At the PET-MAD-S 1.6 (machine-learned potential) level, Ga₃SbNAs₃ [Amm2, no. 38] shows a volume of 21.0 Å³ per atom.

According to TM, Au2InGaTe4 [P1] (remark: doubtful: the gap is so narrow that the bands may be inverted) has a hole mass (harmonic mean over directions) of 0.682 m_e.

According to PBEsol, intermetallic Zr₄PdAu [P4/mmm, no. 123] has a resistivity times mean free path, ρλ (in the basal plane) of 14.87 10⁻¹⁶ Ω m², a resistivity times mean free path, ρλ (along c) of 26.41 10⁻¹⁶ Ω m², a Poisson's ratio (Hill average) of 0.336, a longitudinal speed of sound in a polycrystal of 4.636 km/s, a transverse speed of sound in a polycrystal of 2.304 km/s and an elastic Debye temperature of 283.8 K.

According to PBEsol, chalcopyrite-type ZnSnP₂ (under biaxial strain of +1% in the (001) plane) (remark: without LO-TO splitting) has a highest zone-center phonon of 345 cm⁻¹.

According to MACE-MPA-0 (machine-learned potential), CaV2O6 [C2/m] (+0.5% uniaxial strain along [001]) (remark: doubtful: it relaxed to a cell whose proportions differ from the given one's by over 8%) has an energy relative to the unstrained cell of 0.057 meV/atom and a uniaxial stress, positive in tension of 0.205 GPa.

At the revTPSS level, intermetallic TiRu₅Al₄ [P4/mmm, no. 123] shows a volume of 13.5 Å³ per atom.

At the PBEsol level, FrPdH (francium palladium hydride) [Cmcm, no. 63] shows an elastic Debye temperature of 104.1 K.

At the PBEsol level, KYS₂ (potassium yttrium sulfide) [P3̄m1, no. 164] (remark: doubtful: it relaxed to a cell whose proportions differ from the given one's by over 8%) shows a static dielectric constant of 12.2.

According to PBEsol+D3(BJ), C2F6S [P21/m] has a volume of 14.2 Å³ per atom.

At the HSE06 level, Zr₂TiS₅Se [Cm, no. 8] shows a calculated band gap of 1.19 eV.

According to HLE16, AuSbO₄ [C2/c, no. 15] has a mean electronic relative permittivity of 4.352 and a long-wavelength refractive index (mean over directions) of 2.086.

According to HSE06, intermetallic CuHf₂Bi₃ [P4̄m2, no. 115] has a formation energy of -0.15 eV per atom.

At the N12 level, BaSrAg₂Se₃ (barium strontium silver selenide) [Cm, no. 8] shows an energy of mixing from Ba2Ag2Se3 and Sr2Ag2Se3 in the C2/m structure of 7.592 meV/atom.

According to optB88-vdW, intermetallic VIr₂Rh [P4/mmm, no. 123] ((110) biaxial strain, ε_∥ = +2%, ε_⊥ = 0) has a density of states within about 0.2 eV of the Fermi level of 0.613 states/eV per atom, a mean Fermi velocity of 4.586 10⁵ m/s, an energy relative to the unstrained cell of 24.27 meV/atom and a mean in-plane stress, positive in tension of 13.09 GPa.

According to LDA, ZrWGeS6 [P3m1] has a formation energy of -0.89 eV per atom.

At the HSE03 level, BaIrSiO₆ [P312, no. 149] (-1% [112̄0] uniaxial strain) shows a largest spin moment on one atom of 1.350 μB, an energy relative to the unstrained cell of 0.740 meV/atom and a uniaxial stress, positive in tension of -1.709 GPa.